Relaxed structures from a DFT study of the reaction O-GaCl2* + H2O → O-GaCl(OH)* + HCl (co-reactant's ligand exchange; following O-H* + GaCl3 → O-GaCl2* + HCl; the grafted Ga is bonded to one O and one OH of the surface) on α-cristobalite SiO2(101) with 4.9 single silanols per nm²

They can include metastable forms, forms that only their symmetry keeps from distorting, and reference structures, such as a clean host or a free molecule. Many lattices were held, and may come from another functional. Learned potentials proposed many of the starting structures, and made any amorphous part.

A slab (2 Cl, 1 Ga, 15 H, 64 O and 32 Si atoms), relaxed in r2SCAN+rVV10 with the first 40 atoms held:
114
Lattice="12.8567 0 0 -2.0524 12.6918 0 0 0 22.5" pbc="T T F"
H 7.08 2.814 6
H 3.353 5.987 6
H -0.375 9.16 6
H 8.755 12.333 6
H 1.73 0.184 6.474
H 10.859 3.357 6.474
H 7.132 6.53 6.474
H 3.405 9.703 6.474
O 5.86 1.102 7.332
O 2.133 4.275 7.332
O 11.262 7.448 7.332
O 7.535 10.621 7.332
Si 6.589 2.542 7.355
Si 2.862 5.715 7.355
Si -0.866 8.888 7.355
Si 8.264 12.061 7.355
Si 2.254 0.295 7.843
O 9.267 0.518 7.774
Si 11.383 3.467 7.843
O 5.539 3.691 7.774
Si 7.656 6.64 7.843
O 1.812 6.864 7.774
Si 3.929 9.813 7.843
O 10.941 10.037 7.774
O 0 2.816 7.898
O 9.129 5.989 7.898
O 5.402 9.162 7.898
O 1.675 12.335 7.898
Si 5.232 0.017 8.345
O 2.383 1.84 8.29
Si 1.505 3.19 8.345
O 11.512 5.013 8.29
Si 10.634 6.363 8.345
O 7.785 8.186 8.29
Si 6.907 9.536 8.345
O 4.058 11.358 8.29
O 7.806 2.577 8.414
O 4.078 5.75 8.414
O 0.351 8.923 8.414
O 9.481 12.096 8.414
Si 1.645 8.064 8.848
Si 9.106 1.719 8.856
O 10.408 2.674 8.867
Si 5.378 4.896 8.859
O 6.683 5.847 8.865
O 2.955 9.014 8.868
Si 10.783 11.238 8.853
O -0.774 12.197 8.863
O 5.236 0.65 9.836
O 1.53 3.837 9.818
O 10.644 7.003 9.825
O 6.984 10.157 9.828
O 1.397 7.472 10.328
O 10.607 10.657 10.347
O 8.914 1.15 10.362
O 5.181 4.37 10.377
O 0.069 2.159 11.214
O 5.515 8.464 11.206
O 1.738 11.661 11.238
Si 4.562 0.388 11.279
Si 0.852 3.578 11.253
O 9.228 5.316 11.252
Si 9.991 6.749 11.275
Si 6.318 9.87 11.259
O 5.274 11.08 11.543
O -0.174 4.778 11.587
O 8.962 7.944 11.627
O 3.58 1.602 11.671
Si 9.4 1.343 11.899
Si 5.647 4.557 11.921
Si 1.903 7.661 11.851
Si 11.087 10.87 11.883
O 3.379 7.02 12.003
O 10.875 0.75 12.142
O 7.123 3.952 12.139
O -0.308 10.24 12.138
O 2.061 9.22 12.235
O -1.647 12.441 12.243
O 9.466 2.897 12.316
Si 4.887 7.481 12.332
O 5.757 0.365 12.391
Si 12.43 1.123 12.368
O 2.011 3.597 12.376
Si 8.672 4.304 12.399
O 5.739 6.111 12.379
O 11.162 6.777 12.387
O 7.426 9.892 12.429
Si 1.244 10.613 12.392
Si -0.394 5.89 12.748
Si 5.042 12.214 12.653
O 8.357 0.496 12.831
Si 3.328 2.756 12.79
O 0.891 6.873 12.835
Si 8.788 9.067 12.794
O 10.012 10.12 12.82
O 4.61 3.741 12.853
O 4.997 8.368 13.704
O -0.192 1.819 13.822
O 1.554 11.271 13.819
O 8.868 5.007 13.853
H 5.051 10.422 14.055
O 4.691 11.336 14.055
H 0.706 1.755 14.181
O 2.931 2.131 14.229
H 9.772 5.035 14.199
O -0.748 5.159 14.157
H -0.393 4.274 14.305
H 8.457 7.45 14.3
O 8.669 8.389 14.251
H 4.458 8.15 14.476
H 3.568 1.61 14.743
Ga 2.899 11.296 15.006
Cl 5.015 0.47 16.063
Cl 3.165 9.472 16.111

A slab (2 Cl, 1 Ga, 17 H, 65 O and 32 Si atoms), relaxed in r2SCAN+rVV10 with the first 40 atoms held:
117
Lattice="12.8567 0 0 -2.0524 12.6918 0 0 0 27.5" pbc="T T F"
H 7.08 2.814 6
H 3.353 5.987 6
H -0.375 9.16 6
H 8.755 12.333 6
H 1.73 0.184 6.474
H 10.859 3.357 6.474
H 7.132 6.53 6.474
H 3.405 9.703 6.474
O 5.86 1.102 7.332
O 2.133 4.275 7.332
O 11.262 7.448 7.332
O 7.535 10.621 7.332
Si 6.589 2.542 7.355
Si 2.862 5.715 7.355
Si -0.866 8.888 7.355
Si 8.264 12.061 7.355
Si 2.254 0.294 7.843
O 9.266 0.518 7.774
Si 11.383 3.467 7.843
O 5.539 3.691 7.774
Si 7.656 6.64 7.843
O 1.812 6.864 7.774
Si 3.929 9.813 7.843
O 10.942 10.037 7.774
O 0 2.816 7.898
O 9.129 5.989 7.898
O 5.402 9.162 7.898
O 1.675 12.335 7.898
Si 5.232 0.017 8.345
O 2.383 1.84 8.29
Si 1.505 3.19 8.345
O 11.512 5.013 8.29
Si 10.634 6.363 8.345
O 7.785 8.186 8.29
Si 6.907 9.536 8.345
O 4.058 11.358 8.29
O 7.806 2.577 8.414
O 4.078 5.75 8.414
O 0.351 8.923 8.414
O 9.48 12.096 8.414
Si 1.645 8.064 8.847
Si 9.106 1.718 8.86
O 10.408 2.673 8.867
Si 5.377 4.895 8.858
O 6.683 5.847 8.866
O 2.954 9.014 8.868
Si 10.783 11.238 8.852
O -0.774 12.197 8.864
O 5.231 0.66 9.828
O 1.529 3.837 9.819
O 10.647 7.002 9.826
O 6.973 10.161 9.828
O 1.398 7.473 10.328
O 10.61 10.657 10.347
O 8.919 1.15 10.368
O 5.178 4.363 10.372
O 0.067 2.159 11.219
O 5.513 8.477 11.216
Si 4.574 0.406 11.279
Si 0.849 3.578 11.252
O 9.236 5.312 11.255
Si 9.995 6.747 11.276
Si 6.312 9.886 11.267
O 1.761 11.671 11.256
O -0.176 4.778 11.587
O 8.967 7.942 11.626
O 5.276 11.094 11.565
O 3.575 1.612 11.663
Si 1.911 7.662 11.848
Si 9.394 1.337 11.911
Si 5.651 4.555 11.912
Si 11.097 10.87 11.879
O 3.385 7.016 11.999
O 7.126 3.946 12.125
O -0.293 10.249 12.136
O 10.874 0.749 12.157
O 2.07 9.219 12.236
O 9.469 2.895 12.323
Si 4.894 7.479 12.331
O -1.647 12.439 12.25
O 5.774 0.41 12.375
Si 12.428 1.123 12.372
O 2.006 3.6 12.378
Si 8.672 4.299 12.397
O 5.75 6.11 12.362
O 11.167 6.78 12.39
O 7.44 9.898 12.421
Si 1.264 10.616 12.397
Si -0.388 5.893 12.747
Si 5.026 12.22 12.69
O 8.358 0.497 12.848
Si 3.33 2.764 12.783
O 0.896 6.878 12.835
Si 8.794 9.07 12.787
O 10.031 10.111 12.824
O 4.611 3.749 12.852
O 5.013 8.34 13.713
O -0.18 1.813 13.829
O 1.539 11.246 13.842
O 8.854 5.004 13.854
H 4.978 10.462 14.105
O 4.631 11.374 14.072
H 0.735 1.795 14.151
O 2.939 2.138 14.225
H 9.758 5.042 14.199
O -0.732 5.165 14.162
O 8.686 8.393 14.249
H -0.39 4.273 14.297
H 8.421 7.468 14.297
H 4.501 8.105 14.496
H 3.622 1.699 14.761
Ga 2.743 11.398 15.189
H 0.27 11.142 15.743
Cl 5.256 0.706 15.873
Cl 3.425 9.598 16.225
O 0.939 11.331 16.418
H 0.975 10.553 16.989

A slab (2 Cl, 1 Ga, 17 H, 65 O and 32 Si atoms), relaxed in r2SCAN+rVV10 with the first 40 atoms held:
117
Lattice="12.8567 0 0 -2.0524 12.6918 0 0 0 27.5" pbc="T T F"
H 7.08 2.814 6
H 3.353 5.987 6
H -0.375 9.16 6
H 8.755 12.333 6
H 1.73 0.184 6.474
H 10.859 3.357 6.474
H 7.132 6.53 6.474
H 3.405 9.703 6.474
O 5.86 1.102 7.332
O 2.133 4.275 7.332
O 11.262 7.448 7.332
O 7.535 10.621 7.332
Si 6.589 2.542 7.355
Si 2.862 5.715 7.355
Si -0.866 8.888 7.355
Si 8.264 12.061 7.355
Si 2.254 0.294 7.843
O 9.266 0.518 7.774
Si 11.383 3.467 7.843
O 5.539 3.691 7.774
Si 7.656 6.64 7.843
O 1.812 6.864 7.774
Si 3.929 9.813 7.843
O 10.942 10.037 7.774
O 0 2.816 7.898
O 9.129 5.989 7.898
O 5.402 9.162 7.898
O 1.675 12.335 7.898
Si 5.232 0.017 8.345
O 2.383 1.84 8.29
Si 1.505 3.19 8.345
O 11.512 5.013 8.29
Si 10.634 6.363 8.345
O 7.785 8.186 8.29
Si 6.907 9.536 8.345
O 4.058 11.358 8.29
O 7.806 2.577 8.414
O 4.078 5.75 8.414
O 0.351 8.923 8.414
O 9.48 12.096 8.414
Si 1.645 8.064 8.847
Si 9.105 1.718 8.859
O 10.409 2.671 8.868
Si 5.38 4.898 8.853
O 6.683 5.85 8.865
O 2.954 9.015 8.869
Si 10.782 11.238 8.853
O -0.774 12.197 8.864
O 5.228 0.642 9.84
O 1.531 3.817 9.829
O 10.645 6.994 9.829
O 6.983 10.174 9.822
O 1.401 7.467 10.326
O 10.604 10.656 10.347
O 8.897 1.152 10.366
O 5.187 4.365 10.363
O 0.037 2.148 11.215
O 5.501 8.475 11.162
Si 6.311 9.875 11.247
O 1.698 11.679 11.245
Si 4.546 0.395 11.284
Si 0.841 3.556 11.26
O 9.241 5.292 11.259
Si 9.995 6.73 11.28
O -0.171 4.77 11.588
O 8.96 7.921 11.628
O 5.261 11.072 11.556
O 3.588 1.627 11.672
Si 1.908 7.659 11.847
Si 9.377 1.327 11.907
Si 5.655 4.576 11.901
Si 11.072 10.862 11.886
O 3.388 7.025 12.005
O 10.851 0.723 12.132
O 7.118 3.947 12.13
O -0.324 10.23 12.149
O 2.057 9.224 12.22
O 9.452 2.878 12.339
O 5.773 6.135 12.333
Si 4.902 7.491 12.299
O -1.664 12.431 12.256
O 5.734 0.34 12.399
Si 12.401 1.108 12.365
O 1.975 3.545 12.408
Si 8.666 4.289 12.407
O 11.167 6.767 12.392
O 7.415 9.872 12.42
Si 1.228 10.609 12.386
Si -0.385 5.883 12.75
Si 5.019 12.202 12.671
O 8.343 0.472 12.84
Si 3.345 2.779 12.799
O 4.578 3.819 12.825
O 0.898 6.871 12.833
Si 8.776 9.048 12.788
O 9.996 10.106 12.818
O 5.034 8.377 13.67
O -0.243 1.806 13.824
O 1.552 11.247 13.824
O 8.851 5.005 13.857
H 5.059 10.391 14.028
O 4.664 11.292 14.067
H 0.628 1.692 14.228
H 9.748 5.015 14.221
O -0.722 5.154 14.164
O 8.654 8.37 14.246
O 3.083 2.156 14.268
H -0.38 4.261 14.297
H 8.454 7.428 14.289
H 4.509 8.136 14.447
H 3.872 2.095 14.833
Ga 2.879 11.074 14.998
Cl 6.119 2.142 15.384
H 5.581 0.934 15.858
Cl 3.122 9.177 15.997
O 2.895 12.43 16.219
H 3.212 12.146 17.084

A slab (2 Cl, 1 Ga, 17 H, 65 O and 32 Si atoms), relaxed in r2SCAN+rVV10 with the first 40 atoms held:
117
Lattice="12.8567 0 0 -2.0524 12.6918 0 0 0 27.5" pbc="T T F"
H 7.08 2.814 6
H 3.353 5.987 6
H -0.375 9.16 6
H 8.755 12.333 6
H 1.73 0.184 6.474
H 10.859 3.357 6.474
H 7.132 6.53 6.474
H 3.405 9.703 6.474
O 5.86 1.102 7.332
O 2.133 4.275 7.332
O 11.262 7.448 7.332
O 7.535 10.621 7.332
Si 6.589 2.542 7.355
Si 2.862 5.715 7.355
Si -0.866 8.888 7.355
Si 8.264 12.061 7.355
Si 2.254 0.294 7.843
O 9.266 0.518 7.774
Si 11.383 3.467 7.843
O 5.539 3.691 7.774
Si 7.656 6.64 7.843
O 1.812 6.864 7.774
Si 3.929 9.813 7.843
O 10.942 10.037 7.774
O 0 2.816 7.898
O 9.129 5.989 7.898
O 5.402 9.162 7.898
O 1.675 12.335 7.898
Si 5.232 0.017 8.345
O 2.383 1.84 8.29
Si 1.505 3.19 8.345
O 11.512 5.013 8.29
Si 10.634 6.363 8.345
O 7.785 8.186 8.29
Si 6.907 9.536 8.345
O 4.058 11.358 8.29
O 7.806 2.577 8.414
O 4.078 5.75 8.414
O 0.351 8.923 8.414
O 9.48 12.096 8.414
Si 1.646 8.065 8.847
Si 9.107 1.719 8.857
O 10.408 2.675 8.866
Si 5.377 4.892 8.855
O 6.679 5.85 8.866
O 2.957 9.013 8.869
Si 10.784 11.239 8.851
O -0.774 12.198 8.865
O 5.251 0.679 9.82
O 1.534 3.844 9.815
O 10.653 7.008 9.825
O 6.916 10.145 9.84
O 1.398 7.478 10.329
O 10.613 10.654 10.345
O 8.933 1.145 10.363
O 5.19 4.317 10.355
O 0.101 2.153 11.217
O 9.231 5.318 11.234
O 1.819 11.636 11.184
Si 4.59 0.392 11.263
Si 0.875 3.575 11.256
Si 10.009 6.738 11.275
Si 6.312 9.906 11.313
O 5.534 8.489 11.366
O -0.156 4.768 11.601
O 3.56 1.567 11.662
O 8.985 7.931 11.65
O 5.285 11.108 11.658
Si 1.925 7.653 11.846
Si 9.439 1.349 11.892
Si 5.678 4.495 11.891
Si -1.712 10.865 11.863
O 3.393 6.989 11.979
O 10.909 0.735 12.133
O 7.16 3.896 12.106
O -0.243 10.243 12.08
O 2.111 9.206 12.245
O -1.608 12.432 12.235
O 9.539 2.91 12.286
O 5.782 6.055 12.306
O 5.778 0.422 12.375
Si 12.463 1.111 12.366
O 2.044 3.602 12.367
Si 8.699 4.287 12.376
O 11.175 6.761 12.393
Si 4.898 7.398 12.382
O 7.511 9.969 12.395
Si 1.309 10.616 12.355
Si 5.052 12.284 12.737
O 8.393 0.55 12.85
Si 3.342 2.729 12.781
O 4.647 3.686 12.837
Si -0.371 5.886 12.756
O 0.908 6.876 12.835
Si 8.832 9.097 12.763
O 10.101 10.088 12.822
O -0.159 1.795 13.825
O 8.89 4.99 13.833
O 1.606 11.323 13.756
O 4.972 8.008 13.896
H 0.747 1.748 14.171
O 2.925 2.122 14.221
H 9.786 4.962 14.198
O -0.723 5.169 14.173
O 8.584 8.487 14.248
O 4.709 11.584 14.2
H -0.338 4.301 14.345
H 8.611 7.531 14.366
H 4.153 8.172 14.393
H 5.451 10.942 14.66
H 3.533 1.585 14.755
H 5.952 9.147 14.84
Ga 2.919 11.343 14.99
H 7.203 9.993 15.128
O 6.246 9.986 15.259
Cl 3.072 9.426 15.977
Cl 4.766 0.405 16.221

A slab (2 Cl, 1 Ga, 17 H, 65 O and 32 Si atoms), relaxed in r2SCAN+rVV10 with the first 40 atoms held:
117
Lattice="12.8567 0 0 -2.0524 12.6918 0 0 0 27.5" pbc="T T F"
H 7.08 2.814 6
H 3.353 5.987 6
H -0.375 9.16 6
H 8.755 12.333 6
H 1.73 0.184 6.474
H 10.859 3.357 6.474
H 7.132 6.53 6.474
H 3.405 9.703 6.474
O 5.86 1.102 7.332
O 2.133 4.275 7.332
O 11.262 7.448 7.332
O 7.535 10.621 7.332
Si 6.589 2.542 7.355
Si 2.862 5.715 7.355
Si -0.866 8.888 7.355
Si 8.264 12.061 7.355
Si 2.254 0.294 7.843
O 9.266 0.518 7.774
Si 11.383 3.467 7.843
O 5.539 3.691 7.774
Si 7.656 6.64 7.843
O 1.812 6.864 7.774
Si 3.929 9.813 7.843
O 10.942 10.037 7.774
O 0 2.816 7.898
O 9.129 5.989 7.898
O 5.402 9.162 7.898
O 1.675 12.335 7.898
Si 5.232 0.017 8.345
O 2.383 1.84 8.29
Si 1.505 3.19 8.345
O 11.512 5.013 8.29
Si 10.634 6.363 8.345
O 7.785 8.186 8.29
Si 6.907 9.536 8.345
O 4.058 11.358 8.29
O 7.806 2.577 8.414
O 4.078 5.75 8.414
O 0.351 8.923 8.414
O 9.48 12.096 8.414
Si 9.111 1.723 8.845
O 10.409 2.68 8.865
Si 5.378 4.891 8.853
O 6.678 5.851 8.866
Si 1.648 8.065 8.852
O 2.956 9.016 8.869
Si 10.776 11.236 8.852
O -0.773 12.187 8.868
O 5.252 0.638 9.838
O 1.55 3.84 9.818
O 10.685 7.018 9.816
O 6.888 10.161 9.841
O 8.956 1.14 10.342
O 5.203 4.299 10.348
O 1.432 7.485 10.344
O 10.53 10.658 10.338
O 0.202 2.088 11.218
O 9.22 5.339 11.185
Si 4.632 0.364 11.305
Si 0.92 3.539 11.268
Si 10.023 6.743 11.254
Si 6.315 9.915 11.328
O 1.856 11.611 11.287
O 5.526 8.499 11.351
O -0.146 4.699 11.626
O 9.006 7.94 11.612
O 3.595 1.544 11.682
Si 9.503 1.387 11.846
Si -1.745 10.803 11.844
O 5.307 11.106 11.762
Si 5.715 4.475 11.876
Si 1.937 7.636 11.873
O -0.274 10.15 11.906
O 3.418 7.005 12.033
O 10.958 0.741 12.085
O 7.2 3.877 12.089
O 9.629 2.953 12.205
Si 8.739 4.294 12.331
O 5.818 6.042 12.268
O 2.076 9.18 12.33
O -1.597 12.357 12.264
O 5.832 0.441 12.397
Si 12.515 1.064 12.36
O 2.093 3.59 12.378
O 11.183 6.722 12.38
Si 4.941 7.388 12.373
O 7.521 9.951 12.398
Si 1.222 10.566 12.366
O 8.441 0.656 12.817
Si 3.39 2.713 12.79
O 4.695 3.672 12.839
Si -0.369 5.841 12.755
O 0.919 6.819 12.83
Si 8.814 9.055 12.772
O 10.113 10.016 12.846
Si 5.134 12.346 12.779
O -0.127 1.756 13.819
O 8.948 4.98 13.795
O 1.283 11.237 13.81
O 4.993 7.972 13.905
H 0.77 1.702 14.183
O 2.996 2.105 14.241
H 9.848 4.929 14.151
O -0.741 5.146 14.179
O 8.447 8.34 14.184
H 8.813 7.463 14.347
H 5.874 8.067 14.295
O 4.988 11.745 14.303
H -0.351 4.284 14.368
H 3.567 1.471 14.698
H 3.688 8.983 14.82
H 4.208 10.473 14.829
H 4.686 12.377 14.975
O 3.548 9.849 15.254
Ga 1.854 10.795 15.458
Cl 2.603 12.669 16.302
Cl 0.611 9.531 16.62

A slab (2 Cl, 1 Ga, 17 H, 65 O and 32 Si atoms), relaxed in r2SCAN+rVV10 with the first 40 atoms held:
117
Lattice="12.8567 0 0 -2.0524 12.6918 0 0 0 27.5" pbc="T T F"
H 7.08 2.814 6
H 3.353 5.987 6
H -0.375 9.16 6
H 8.755 12.333 6
H 1.73 0.184 6.474
H 10.859 3.357 6.474
H 7.132 6.53 6.474
H 3.405 9.703 6.474
O 5.86 1.102 7.332
O 2.133 4.275 7.332
O 11.262 7.448 7.332
O 7.535 10.621 7.332
Si 6.589 2.542 7.355
Si 2.862 5.715 7.355
Si -0.866 8.888 7.355
Si 8.264 12.061 7.355
Si 2.254 0.294 7.843
O 9.266 0.518 7.774
Si 11.383 3.467 7.843
O 5.539 3.691 7.774
Si 7.656 6.64 7.843
O 1.812 6.864 7.774
Si 3.929 9.813 7.843
O 10.942 10.037 7.774
O 0 2.816 7.898
O 9.129 5.989 7.898
O 5.402 9.162 7.898
O 1.675 12.335 7.898
Si 5.232 0.017 8.345
O 2.383 1.84 8.29
Si 1.505 3.19 8.345
O 11.512 5.013 8.29
Si 10.634 6.363 8.345
O 7.785 8.186 8.29
Si 6.907 9.536 8.345
O 4.058 11.358 8.29
O 7.806 2.577 8.414
O 4.078 5.75 8.414
O 0.351 8.923 8.414
O 9.48 12.096 8.414
Si 9.101 1.717 8.849
Si 5.381 4.896 8.844
Si 10.775 11.238 8.848
O 10.41 2.668 8.868
O 6.684 5.849 8.867
Si 1.651 8.067 8.853
O 2.956 9.018 8.866
O -0.776 12.193 8.869
O 5.265 0.655 9.833
O 10.668 6.994 9.831
O 6.965 10.179 9.82
O 1.533 3.783 9.853
O 8.869 1.135 10.336
O 5.19 4.325 10.34
O 1.457 7.488 10.349
O 10.54 10.655 10.333
O 5.556 8.48 11.229
O 1.84 11.619 11.214
Si 4.658 0.347 11.298
O 0.136 2.099 11.324
Si 0.927 3.511 11.32
O 9.359 5.252 11.279
Si 10.067 6.707 11.299
Si 6.349 9.892 11.278
O 5.32 11.077 11.644
O 3.637 1.539 11.709
O -0.096 4.699 11.704
O 9.013 7.863 11.687
Si 9.426 1.276 11.846
Si 5.764 4.517 11.84
Si -1.737 10.772 11.836
O 10.894 0.604 11.941
Si 2.014 7.675 11.86
O -0.259 10.141 11.901
O 7.225 3.853 11.988
O 3.486 7.031 12.006
Si 12.407 0.981 12.337
O 9.601 2.826 12.277
O 5.877 6.067 12.27
Si 5.017 7.432 12.344
O 2.127 9.225 12.288
Si 1.243 10.587 12.327
O -1.618 12.328 12.297
O 5.832 0.366 12.412
O 2.104 3.507 12.435
Si 8.754 4.206 12.362
O 11.265 6.735 12.389
O 7.523 9.887 12.383
O 8.42 0.506 12.846
Si 3.479 2.739 12.776
O 4.743 3.729 12.813
Si -0.272 5.891 12.783
O 1.007 6.87 12.845
Si 8.829 9.027 12.81
O 10.134 9.981 12.835
Si 5.097 12.192 12.792
O 1.324 11.319 13.732
O 5.245 8.042 13.833
O 12.548 1.494 13.888
O 8.798 4.825 13.858
H 4.982 8.954 14.016
H 12.25 2.381 14.123
H 9.64 5.132 14.209
O -0.515 5.16 14.224
O 4.895 11.398 14.19
O 3.319 2.177 14.314
O 8.654 8.418 14.295
H 7.791 8.04 14.503
H 4.135 1.933 14.775
H 4.28 11.753 14.848
H 0.859 0.476 14.962
H 2.242 1.221 14.98
H -0.275 5.649 15.016
O 1.732 0.466 15.404
Ga 0.869 11.616 15.434
Cl 2.614 12.574 16.336
Cl -0.148 10.06 16.459

A slab (2 Cl, 1 Ga, 17 H, 65 O and 32 Si atoms), relaxed in r2SCAN+rVV10 with the first 40 atoms held:
117
Lattice="12.8567 0 0 -2.0524 12.6918 0 0 0 27.5" pbc="T T F"
H 7.08 2.814 6
H 3.353 5.987 6
H -0.375 9.16 6
H 8.755 12.333 6
H 1.73 0.184 6.474
H 10.859 3.357 6.474
H 7.132 6.53 6.474
H 3.405 9.703 6.474
O 5.86 1.102 7.332
O 2.133 4.275 7.332
O 11.262 7.448 7.332
O 7.535 10.621 7.332
Si 6.589 2.542 7.355
Si 2.862 5.715 7.355
Si -0.866 8.888 7.355
Si 8.264 12.061 7.355
Si 2.254 0.294 7.843
O 9.266 0.518 7.774
Si 11.383 3.467 7.843
O 5.539 3.691 7.774
Si 7.656 6.64 7.843
O 1.812 6.864 7.774
Si 3.929 9.813 7.843
O 10.942 10.037 7.774
O 0 2.816 7.898
O 9.129 5.989 7.898
O 5.402 9.162 7.898
O 1.675 12.335 7.898
Si 5.232 0.017 8.345
O 2.383 1.84 8.29
Si 1.505 3.19 8.345
O 11.512 5.013 8.29
Si 10.634 6.363 8.345
O 7.785 8.186 8.29
Si 6.907 9.536 8.345
O 4.058 11.358 8.29
O 7.806 2.577 8.414
O 4.078 5.75 8.414
O 0.351 8.923 8.414
O 9.48 12.096 8.414
Si 1.647 8.065 8.848
Si 9.108 1.721 8.854
O 10.409 2.676 8.866
Si 5.377 4.892 8.854
O 6.679 5.85 8.866
O 2.956 9.015 8.869
Si 10.785 11.238 8.854
O -0.774 12.198 8.865
O 5.244 0.665 9.828
O 1.533 3.848 9.813
O 10.64 7.016 9.823
O 6.927 10.158 9.832
O 1.404 7.475 10.329
O 8.934 1.149 10.359
O 5.189 4.31 10.35
O 10.627 10.653 10.353
O 0.102 2.162 11.22
O 9.217 5.34 11.241
O 1.787 11.66 11.234
Si 4.581 0.405 11.275
Si 0.87 3.588 11.255
Si 9.998 6.759 11.277
O 5.507 8.511 11.324
Si 6.291 9.922 11.29
O -0.163 4.781 11.595
O 5.272 11.14 11.607
O 3.569 1.6 11.661
O 8.973 7.951 11.663
Si 1.932 7.655 11.846
Si 9.442 1.366 11.885
Si 5.679 4.515 11.883
Si -1.721 10.871 11.88
O 3.4 6.999 11.991
O 10.908 0.75 12.132
O 7.154 3.9 12.109
O -0.256 10.248 12.136
O 2.106 9.212 12.237
O -1.614 12.44 12.24
O 9.539 2.928 12.273
O 5.8 6.079 12.264
O 5.768 0.427 12.391
Si 12.461 1.122 12.369
O 2.037 3.622 12.369
Si 8.691 4.3 12.376
O 11.171 6.779 12.388
Si 4.911 7.421 12.374
O 7.478 9.997 12.387
Si 1.301 10.613 12.391
Si -0.378 5.899 12.75
Si 5.06 12.297 12.708
O 8.39 0.57 12.838
Si 3.343 2.761 12.78
O 4.641 3.727 12.84
O 0.906 6.883 12.833
Si 8.795 9.126 12.764
O 10.073 10.104 12.831
O -0.163 1.807 13.828
O 8.878 4.993 13.839
O 1.624 11.272 13.813
O 5.057 8.02 13.872
H 0.741 1.76 14.176
O 2.934 2.145 14.219
H 9.777 4.983 14.196
O -0.736 5.184 14.166
O 8.494 8.518 14.247
O 4.745 11.563 14.162
H -0.345 4.321 14.345
H 8.478 7.559 14.344
H 4.282 8.29 14.384
H 5.506 10.978 14.647
H 3.559 1.63 14.754
H 6.996 9.605 14.94
Ga 2.978 11.386 14.989
O 6.413 10.228 15.418
H 5.847 9.674 15.974
Cl 3.267 9.529 16.089
Cl 4.855 0.478 16.179

A slab (1 Cl, 1 Ga, 16 H, 65 O and 32 Si atoms), relaxed in r2SCAN+rVV10 with the first 40 atoms held:
115
Lattice="12.8567 0 0 -2.0524 12.6918 0 0 0 27.5" pbc="T T F"
H 7.08 2.814 6
H 3.353 5.987 6
H -0.375 9.16 6
H 8.755 12.333 6
H 1.73 0.184 6.474
H 10.859 3.357 6.474
H 7.132 6.53 6.474
H 3.405 9.703 6.474
O 5.86 1.102 7.332
O 2.133 4.275 7.332
O 11.262 7.448 7.332
O 7.535 10.621 7.332
Si 6.589 2.542 7.355
Si 2.862 5.715 7.355
Si -0.866 8.888 7.355
Si 8.264 12.061 7.355
Si 2.254 0.294 7.843
O 9.266 0.518 7.774
Si 11.383 3.467 7.843
O 5.539 3.691 7.774
Si 7.656 6.64 7.843
O 1.812 6.864 7.774
Si 3.929 9.813 7.843
O 10.942 10.037 7.774
O 0 2.816 7.898
O 9.129 5.989 7.898
O 5.402 9.162 7.898
O 1.675 12.335 7.898
Si 5.232 0.017 8.345
O 2.383 1.84 8.29
Si 1.505 3.19 8.345
O 11.512 5.013 8.29
Si 10.634 6.363 8.345
O 7.785 8.186 8.29
Si 6.907 9.536 8.345
O 4.058 11.358 8.29
O 7.806 2.577 8.414
O 4.078 5.75 8.414
O 0.351 8.923 8.414
O 9.48 12.096 8.414
Si 1.646 8.063 8.848
Si 9.107 1.72 8.854
O 10.409 2.674 8.867
Si 5.377 4.896 8.86
O 6.684 5.845 8.865
O 2.954 9.016 8.868
Si 10.782 11.238 8.852
O -0.774 12.196 8.864
O 5.244 0.651 9.835
O 1.539 3.834 9.821
O 10.636 7 9.829
O 6.977 10.155 9.829
O 1.403 7.462 10.326
O 10.598 10.66 10.346
O 8.918 1.142 10.356
O 5.174 4.374 10.378
O 0.07 2.165 11.214
O 5.513 8.452 11.208
O 1.729 11.668 11.222
Si 4.563 0.388 11.274
Si 0.86 3.579 11.256
O 9.22 5.329 11.274
Si 9.99 6.757 11.286
Si 6.305 9.861 11.257
O 5.265 11.078 11.54
O -0.16 4.784 11.588
O 8.97 7.96 11.643
O 3.586 1.605 11.666
Si 1.91 7.662 11.847
Si 9.407 1.346 11.889
Si 5.647 4.562 11.921
Si 11.087 10.877 11.876
O 3.382 7.024 12.021
O 10.88 0.749 12.139
O 7.118 3.94 12.126
O -0.311 10.234 12.12
O 2.066 9.226 12.208
O -1.637 12.447 12.236
O 9.472 2.901 12.296
O 5.752 0.356 12.396
Si 12.434 1.125 12.364
O 2.012 3.586 12.389
Si 8.663 4.299 12.403
O 5.746 6.113 12.382
O 11.167 6.776 12.392
Si 4.89 7.486 12.362
O 7.417 9.899 12.426
Si 1.24 10.612 12.37
Si 5.049 12.219 12.645
Si -0.385 5.895 12.749
O 8.361 0.503 12.82
Si 3.337 2.752 12.792
O 0.891 6.89 12.838
Si 8.787 9.092 12.798
O 10.014 10.138 12.826
O 4.61 3.745 12.857
O 5.03 8.336 13.739
O -0.189 1.819 13.821
O 1.549 11.26 13.802
O 8.829 4.963 13.874
H 5.178 10.5 14.125
O 4.726 11.366 14.067
H 0.71 1.756 14.178
O 2.955 2.11 14.23
H 9.73 5.076 14.208
O -0.716 5.161 14.163
H -0.402 4.256 14.281
O 8.695 8.448 14.274
H 8.166 7.652 14.388
H 4.31 8.463 14.396
H 3.569 1.54 14.714
Ga 2.926 11.154 14.957
O 3.369 9.482 15.502
H 2.746 9.08 16.115
Cl 4.896 0.174 16.245
